Calculated properties

compound; symmetry; system; theory; remark; E_f [eV per atom]
Au2CdGeTe4; I-42m, tetragonal; -; optB88-vdW; doubtful: it includes the strain energy of another functional's geometry; -0.07
HfO3Sn; R3m, rhombohedral; initial space group R3c; MS0; -; -2.66
MnFeSi8; Cmmm; -; HSE; doubtful; 0.14
AlHf8Pb3; P422, tetragonal; -; HSE; -; -0.17
Au4Mg2S3Se5; P1, triclinic; -; PET-OMat-S (machine-learned potential); -; -0.37
AlLaSn; I4/mmm, tetragonal; -; AM05; doubtful: it includes the strain energy of another functional's geometry; -0.57
NiO2Pd; R-3m, rhombohedral; -; GGA-PBEsol; -; -0.72
Sn3SSe3Te2; P3m1; -; DFT-LDA; doubtful: it includes the strain energy of another functional's geometry; -0.23
Nb3O4P4Ta; Cm, monoclinic; -; GGA-PBEsol; -; -1.18
Cs2P2Sn; Ibam, orthorhombic; -; r²SCAN; -; -0.52
Zn3Al3Sb2AsSe3; Cm; -; PET-MAD-S 1.6 (machine-learned potential); -; -0.59
Pd5Ti; Cmmm, orthorhombic; -; WC; -; -0.50
Al3CuY2; P3m1, trigonal; -; SG4; -; -0.44
AgBSe2; C2/m, monoclinic; -; HSE; -; -0.09
tetragonal lithium indate; -; -; MS2; doubtful: it includes the strain energy of another functional's geometry; -1.78
Cd2PdY3; P4/mmm, tetragonal; -; DFT-LDA; doubtful: it includes the strain energy of another functional's geometry; -0.53